First-principles data

Compound & Symmetry & Case & Functional & Remark & Result \\
\hline
Mn$_3$CoMgO$_8$ & Cm, no. 8 & - & r2SCAN+U shifted to the HSE06 gap & - & calculated onset–gap separation (E$_{onset}$ − E$_{gap}$) 0.13 eV; photon energy at which the direct absorption coefficient reaches 10 μm⁻¹ 3.24 eV; direct optical absorption coefficient α at λ = 589 nm 2.7 per μm; ideal solar cell efficiency η (thickness L = 0.5 μm, direct absorption) 21.7 % \\
AlAu$_2$Ca & R-3m, no. 166 & - & DFT (r2SCAN) & - & main component V$_{zz}$ of the EFG tensor at Au 22.7 ×10²¹ V/m²; asymmetry parameter of the electric field gradient at Au 0.00 \\
In0.625Al0.375P/GaP0.6875Sb0.3125 on GaAs(001) & - & - & HSE06 with spin–orbit coupling & the electron barrier from the first layer into the second and hole barrier from the first layer into the second missed their lab checks & ΔE$_c$ (GaP$_{0.6875}$Sb$_{0.3125}$ relative to In$_{0.625}$Al$_{0.375}$P) 0.110 eV \\
IrRhNiFe & Pmm2, no. 25 & - & r2SCAN with spin–orbit coupling & - & m$_{orb}$(Ni) for M ∥ c 0.031 μB \\
PuNI & P4/nmm, no. 129 & - & r2SCAN+rVV10 & - & cohesion energy 4.89 eV atom⁻¹; density ρ 8.98 g/cc \\
4H-aluminum nitride & - & Ti substituting for Al, Wyckoff site 2a, x = 0, y = 0, z = 0 & r2SCAN with HSE06 band edges & - & E$_c$ − ε(−/0) 0.28 eV \\
WSi$_2$(110)/Si(111) interface with interstitial Cl & - & 1.95×10¹⁴ cm⁻² & hybrid DFT (HSE06) & another sort of site lies lower; the contact is strongly strained; a lone dopant may differ; an idealized interface; the same calculation in r2SCAN failed its lab check & interfacial segregation energy (Si bulk reference) -2.16 eV; energy of segregation to the interface from within WSi$_2$ -9.44 eV \\
BaAu2SnSeS3 & P1 & - & r2SCAN+rVV10 & - & rms displacement u$_{rms}$ of Sn along [100] at T = 298 K 0.121 Å; √⟨u_b²⟩ of Sn at 298 K 0.122 Å; √⟨u_c²⟩ of Sn at 298 K 0.124 Å; rms displacement u$_{rms}$ of Se along [100] at T = 298 K 0.156 Å; √⟨u_b²⟩ of Se at 298 K 0.121 Å; √⟨u_c²⟩ of Se at 298 K 0.120 Å \\